According to RPBE//rev-vdW-DF2, HCOO adsorbed on Rh(111) precovered with 2.5 Me-amd per nm² (1.57 nm² cell, Me-amd: N,N'-dimethylacetamidinate) (remark: the same calculation in rev-vdW-DF2 missed its lab check on clean surfaces) has a formation energy referenced to gas-phase H$_{2}$O, CH$_{4}$ and H$_{2}$ of 2.24 eV.
According to DD-PBE0, an O vacancy holding one H in amorphous In-W oxide (In:W = 14:1) (site average, E$_{F}$ at the conduction-band edge, referenced to ½O$_{2}$ and ½H$_{2}$) (remark: a learned potential made the glass; not checked against measurements; single trapped electrons weren't searched, and may be lower in hybrids; some of its traps are shallow in r2SCAN, and may ionise in a larger cell; at some sites another trap is over 1 eV lower) has an E$_{form}$, charge state -1 of 4.72 eV.
According to RPBE//rev-vdW-DF2, Cp adsorbed on Ni-terminated δ-Ni2Si(100) (axes b < a < c) precovered with 15.3 Si per nm² (1.05 nm² cell) (remark: the same calculation in rev-vdW-DF2 missed its lab check on clean surfaces) has a formation energy relative to CH$_{4}$(g) and H$_{2}$(g) of 6.79 eV and a ΔE$_{ads}$ relative to the clean surface (positive = weaker adsorption) of 0.63 eV.
At the HSE level, Al on Si's site near the interface of SiO2 on the polar faces of 4H-SiC (3.2 Å into the 4H-SiC from interface 1, the Si face, (0001), of 4H-SiC against SiO2, at a site bonded to 4 C, Fermi level at the VBM of 4H-SiC, against fcc Al and Si) (remark: one site in one model; a hybrid's energy for a metal is a doubtful reference; not checked against measurements) shows an E$_{form}$(q = -1) of 2.15 eV.
According to HSE, N interstitial near the amorphous Al$_{2}$O$_{3}$/amorphous InGaZn$_{4}$O$_{7}$ interface (1.7 Å into the amorphous InGaZn4O7 from interface 1, bonded to 1 Al + 2 O at charge +3, bonded to 1 O + 3 Zn at charge -1, Fermi level at the VBM of amorphous InGaZn4O7, against N2 molecules) (remark: one site in one model; not converged with the cell's size; its depth differs with its charge; not checked against measurements) has an E$_{form}$(q = +3) of -2.28 eV and an E$_{form}$(q = +2) of -1.04 eV.
According to rev-vdW-DF2, CHCF2 adsorbed on Ir(100) (remark: this method missed its lab check) has a formation energy referenced to gas-phase CH$_{4}$, HF and H$_{2}$ of 2.50 eV.
At the r²SCAN+rVV10//rev-vdW-DF2 level, CF on the (0001) surface of ruthenium precovered with 3.9 oxygen atoms per nm² (cell cross-section 1.02 nm^2) (remark: the same calculation in rev-vdW-DF2 missed its lab check on clean surfaces) shows a formation energy referenced to gas-phase CH$_{4}$, HF and H$_{2}$ of 1.81 eV and a ΔE$_{ads}$ relative to the clean surface (positive = weaker adsorption) of 0.68 eV.
According to HSE, an O vacancy near the amorphous Al$_{2}$O$_{3}$/β-Ga$_{2}$O$_{3}$($\bar{2}$01) interface (1.1 Å into the β-Ga2O3 from interface 1, at a site bonded to 3 Ga, Fermi level at the VBM of β-Ga2O3, against O2 molecules) (remark: one site in one model; not converged with the cell's size; not checked against measurements) has an E$_{form}$(q = +2) of -0.57 eV.
According to rev-vdW-DF2, Mo(PF3) adsorbed on Si-terminated Mo5Si3(110) (remark: this method missed its lab check; a ligand is bound by another atom than usual) has a formation energy relative to Mo(s), HF(g), PH$_{3}$(g) and H$_{2}$(g) of -1.35 eV.
According to rev-vdW-DF2, Ru(PF3) adsorbed on Ru/Si-terminated CsCl-type RuSi(110) precovered with 14.4 Si per nm² (0.97 nm² cell) (remark: this method missed its lab check on clean surfaces; an adsorbed state may be short-lived) has a formation energy relative to Ru(s), HF(g), PH$_{3}$(g) and H$_{2}$(g) of -3.56 eV and a ΔE$_{ads}$ relative to the clean surface (positive = weaker adsorption) of -2.35 eV.
At the RPBE//rev-vdW-DF2 level, Co(CH$_{3}$N(CH$_{2}$)CH$_{2}$CH$_{2}$N(CH$_{3}$)CH$_{3}$)Cl$_{2}$ adsorbed on Co/Si-terminated CoSi$_{2}$(110) (remark: the same calculation in rev-vdW-DF2 missed its lab check; some starts fell apart, so it may be short-lived) shows a formation energy referenced to solid Co and gas-phase CH$_{4}$, NH$_{3}$, HCl and H$_{2}$ of 6.51 eV.
According to RPBE//rev-vdW-DF2, HCOO adsorbed on Mo(321) precovered with 1.2 C6H6 per nm² (1.67 nm² cell) (remark: the same calculation in rev-vdW-DF2 missed its lab check on clean surfaces) has a formation energy referenced to gas-phase H$_{2}$O, CH$_{4}$ and H$_{2}$ of 0.38 eV.
At the HISS level, interstitial H in amorphous In-Mg oxide (In:Mg = 5:1) (mean over sites, Fermi level at the conduction band minimum, against ½H2) (remark: a learned potential made the glass; not checked against measurements) shows an E$_{form}$, charge state +1 of -0.79 eV and a DFE in charge state -1 (hydride only in charge state -1) of 1.16 eV.
According to HISS, O interstitial near the amorphous HfO$_{2}$/amorphous In$_{2}$O$_{3}$ interface (1.0 Å into the amorphous In2O3 from interface 1, bonded to 1 Hf + 2 In at charge +2, bonded to 2 Hf + 2 In at charge -2, Fermi level at the VBM of amorphous In2O3, against O2 molecules) (remark: one site in one model; the defect moves or rebonds away from this site; not checked against measurements) has an E$_{form}$(q = +2) of -2.75 eV.
According to r²SCAN+rVV10//rev-vdW-DF2, Ni(cyclo[CCHCHCHCH])Cp adsorbed on Ni/Si-terminated NiSi(010) (axes b < a < c) (remark: the same calculation in rev-vdW-DF2 missed its lab check; an adsorbate's ring lies on the surface, and has nearly left its metal) has a formation energy w.r.t. Ni(s) + CH$_{4}$(g) + H$_{2}$(g) of 10.61 eV.
According to HSE, lanthanum on the hafnium site near the interface of a-HfO$_{2}$ on a-InGaZn$_{4}$O$_{7}$ (0.8 Å into the amorphous HfO2 from interface 1, at a site bonded to 5 O, Fermi level at the VBM of amorphous InGaZn4O7, against double hcp La and hcp Hf) (remark: one site in one model; a hybrid's energy for a metal is a doubtful reference; not checked against measurements) has an E$_{form}$(q = +1) of 0.84 eV, an E$_{form}$(q = 0) of 3.22 eV and an E$_{form}$(q = -1) of 4.37 eV.